Computed values

amorphous InGaZnO4 (a-InGaZnO4), O atom (bonded to 2 In and 1 Zn; 2.97 Å from the defect) at an O vacancy holding two H (charge +2; as one H on metal and a hydroxyl; the missing O was bonded to 2 In, 1 Ga and 1 Zn; nearest metals In at 2.0 Å, Zn at 2.1 Å, Ga at 2.3 Å, In at 2.8 Å and Zn at 3.2 Å) / DFT (r2SCAN) (remark: not checked against measurements; a learned potential made the glass; without the cell's charged background, about 0.2 eV higher per unit of positive charge; with the core hole its sign may differ) / O 1s BE shift (initial state only) vs. mean O BE of the defect-free film: -0.27 eV / O 1s BE shift (initial state only, same atom, defective minus pristine): 0.37 eV
otherwise hydrogen-covered silicon (001)-(2×1) surface, reaction GeH4(g) → GeH3* + H* (dissociative adsorption) at the two atoms of one dimer (bare Si and bare Si), lateral cell area of 2.36 nm² / transition-state theory on r2SCAN+rVV10 (remark: this method missed its lab check on barriers) / log₁₀ of the rate of crossing the barrier from the gas, per free site, in s⁻¹, at p = 1 Torr and T = 400 °C: 2.5 / log₁₀ of the rate of crossing the barrier from the gas, per free site, in s⁻¹, at p = 1 Torr and T = 600 °C: 2.7 / log₁₀ of the rate of crossing the barrier from the gas, per free site, in s⁻¹, at p = 1 Torr and T = 800 °C: 2.8 / log₁₀ of the rate of crossing the barrier from the gas, per free site, in s⁻¹, at p = 1 Torr and T = 1000 °C: 2.9 / common logarithm of the rate constant in s⁻¹ for the adsorbed reactant to cross the barrier at 400 °C: 9.9 / common logarithm of the rate constant in s⁻¹ for the adsorbed reactant to cross the barrier at 600 °C: 10.4
gas-phase dissociation VEtCl3⁻ → VEtCl2 + Cl⁻ / ωB97M-V//ωB97X-D3(BJ) (remark: not checked against measurements) / dissociation energy at 0 K: 3.03 eV
a-HfO2 (6.7 OH/nm²), reaction CH3S* + H* → MeSH at a full inhibitor layer of methanethiol (bound by MeSH + OH* → CH3S* + H2O; 3.3 per nm²), slab cell with a surface area of 1.19 nm² / transition-state theory on HSE06-D3(BJ)//r2SCAN+rVV10 (remark: r2SCAN+rVV10 missed its lab check on layers' densities and losses; an unconfirmed saddle; one patch of a glass that a learned potential made; with estimated vibrations) / base-10 logarithm of the per-site net rate in s⁻¹ at 150 °C, assuming no competing reactions: -9.0 / base-10 logarithm of the per-site net rate in s⁻¹ at 250 °C, assuming no competing reactions: -4.0 / base-10 logarithm of the per-site net rate in s⁻¹ at 350 °C, assuming no competing reactions: -0.6 / base-10 logarithm of the per-site net rate in s⁻¹ at 450 °C, assuming no competing reactions: 1.8
(101) surface of α-cristobalite SiO2 with 4.9 Q³ silanols/nm², band of the bend of OH bonded to Si (mixed with the Si-O stretch of OH bonded to Si; one mode per cell) at the reacting site before the step O-SiH3* + H2O → O-SiH2(OH)* + H2 (earlier: SiH3(NiPr2) binds at O-H and loses NiPr2 as HNiPr2), A_cell = 1.6 nm² / r2SCAN+rVV10 / contribution of the assigned motion to the band: 55 %
Me-amd overlayer on the Ru(10-15) surface, 1.35 nm² cell, Me-amd: N,N'-dimethylacetamidinate / RPBE//rev-vdW-DF2 (remark: not checked against measurements; a forced packing, past saturation) / average formation energy per adsorbate at a coverage of 4.4 nm⁻², relative to gas-phase CH4, NH3 and H2: 6.24 eV / average formation energy per adsorbate at a coverage of 5.2 nm⁻², relative to gas-phase CH4, NH3 and H2: 7.14 eV
atomic silicon adsorbed as a layer on Mo(321), lateral cell area: 1.11 nm² / optB88-vdW//rev-vdW-DF2 / E_f per adsorbate at 0.9 nm⁻² (average, referenced to SiH4(g) and H2(g)): -1.64 eV / E_f per adsorbate at 2.7 nm⁻² (average, referenced to SiH4(g) and H2(g)): -1.63 eV / E_f per adsorbate at 5.4 nm⁻² (average, referenced to SiH4(g) and H2(g)): -1.54 eV / E_f per adsorbate at 6.3 nm⁻² (average, referenced to SiH4(g) and H2(g)): -1.40 eV / E_f per adsorbate at 8.1 nm⁻² (average, referenced to SiH4(g) and H2(g)): -1.24 eV / E_f per adsorbate at 10.8 nm⁻² (average, referenced to SiH4(g) and H2(g)): -1.07 eV
amorphous Si3N4 with surface densities of 4.3 NH2 and 4.3 NH per nm², reaction N-H* + SiMe3Cl → N-SiMe3* + HCl (SiMe3Cl = chlorotrimethylsilane), A = 1.16 nm², P = 10 Pa / transition-state theory on rev-vdW-DF2//r2SCAN+rVV10 (remark: this method missed its lab check on sticking probabilities; its edge-sharing tetrahedra may be unusually reactive; one patch of a glass that a learned potential made; the slab has a lower form) / Arrhenius activation energy Ea with the adsorbed state as initial state, T = 250 °C: 0.93 eV / log10 of the rate constant from the adsorbed state in s⁻¹ at 250 °C: 1.4 / log10 γ (γ = reaction probability per collision) at 250 °C: -10.7